Computed values

We ran r²SCAN on r²SCAN+rVV10 geometries on a surface Al atom (bonded to 3 O, and to O of the adsorbate; 0.5 Å above the adsorbate-free surface's top heavy atom) beside intact adsorbed HCHO on clean α-Al₂O₃(0001) slab (surface concentration Γ = 0.73 nm⁻²) and found that its Al Bader charge (ground state) is 2.48 e and its Bader charge on core-ionised Al, counting the hole's positive charge is 2.96 e.